DFT results

Formula, Case, Theory, Remark, Result
otherwise H-covered 4H-SiC(000-1) with bilayer steps, "reaction CH3* + H* → CH4(g) (recombinative desorption) at an atom of a step's edge and a top atom bonded to it (Si-CH3 and C-H), 2.62 nm² cell", transition-state theory on HSE06-D3(BJ)//r²SCAN+rVV10, r2SCAN+rVV10 missed its lab check on barriers, log10 of k in 1/s for the activated step at a temperature of 1100 °C 1.4; log10 of k in 1/s for the activated step at a temperature of 1350 °C 3.3; log10 of k in 1/s for the activated step at a temperature of 1600 °C 4.7
interstitial of Se within the atomic layer of unsupported monolayer 2H-MoSSe (Janus), -, rev-vdW-DF2, the same atoms are lower as another defect; such values missed their lab check, charge-state transition level (2+/+) referenced to the VBM -0.29 eV; charge-state transition level (2+/+) under the CBM 1.91 eV; charge-state transition energy E(+2/+1) on the absolute vacuum scale -6.15 eV; charge-state transition level (+/0) referenced to the VBM 0.27 eV; charge-state transition level (+/0) under the CBM 1.34 eV; charge-state transition energy E(+1/0) on the absolute vacuum scale -5.59 eV